{"formula": "(010)-oriented Ni2TiHf surface", "sg": "P2_1/m", "case": "9.9 Å thick film", "xc": "MS1", "work function Φ [eV]": 4.05}
{"formula": "La2Sc2Bi2P", "sg": "I4/mmm", "case": "(100) surface, 7.3 Å film", "xc": "DFT-HSE06", "work function Φ [eV]": 3.18}
{"formula": "(110)-oriented L21 AlPd2Sc surface", "case": "8.9 Å thick film", "xc": "vdW-DF-cx", "work function Φ [eV]": 3.72}
{"formula": "(100)-oriented GaRh2YSi surface", "sg": "P4/nmm", "case": "6.1 Å thick film", "xc": "BEEF-vdW", "work function Φ [eV]": 4.31}
{"formula": "Pt2MgCa2", "case": "(100) slab, about 9 Å thick, with cadmium in place of the outermost calcium", "xc": "DFT-r2SCAN", "work function Φ [eV]": 3.82}
{"formula": "(11-20)-oriented Zr2S3 surface", "sg": "R-3", "case": "9.2 Å thick film", "xc": "DFT-PBEsol", "work function Φ [eV]": 4.75}
{"formula": "(010)-oriented RuMoGe4 surface", "sg": "P2_1/m", "case": "7.0 Å thick film", "xc": "DFT-PBEsol", "work function Φ [eV]": 4.62}
{"formula": "Rb4Hg2O", "sg": "C2/m", "case": "(110) surface, 8.2 Å film", "xc": "DFT-r2SCAN", "work function Φ [eV]": 1.77}
{"formula": "(101)-oriented CuCsF3 surface", "sg": "P4/mbm", "case": "11.7 Å thick film", "xc": "vdW-DF-cx", "remark": "doubtful", "work function Φ [eV]": 5.47}
{"formula": "(11-20)-oriented GaAg2AuLa4 surface", "sg": "R-3m", "case": "7.9 Å thick film", "xc": "sX-LDA", "work function Φ [eV]": 3.28}
{"formula": "(100)-oriented Mn2La3N5 surface", "sg": "Immm", "case": "5.4 Å thick film", "xc": "HISS", "remark": "not the ground state; doubtful: this k-mesh is coarse for a metal", "work function Φ [eV]": 3.14}
{"formula": "(110)-oriented ZnCoFe surface", "sg": "I4mm", "case": "10.1 Å thick film", "xc": "DFT-HSE06", "work function Φ [eV]": 4.90}
{"formula": "(010)-oriented IrTi surface", "sg": "Cmcm", "case": "12.2 Å thick film", "xc": "DFT-r2SCAN", "work function Φ [eV]": 4.45}
{"formula": "BaPdGe", "sg": "P213", "case": "(001) surface, 13.5 Å film", "xc": "r2SCAN+D3(BJ)", "work function Φ [eV]": 2.98}
{"formula": "(100)-oriented Sc5AsSe5 surface", "sg": "C2/m", "case": "11.4 Å thick film", "xc": "DFT-HSE06", "work function Φ [eV]": 3.59}
{"formula": "PdSnS", "sg": "Pca21", "case": "(010) surface, 6.1 Å film", "xc": "DFT-r2SCAN", "work function Φ [eV]": 4.02}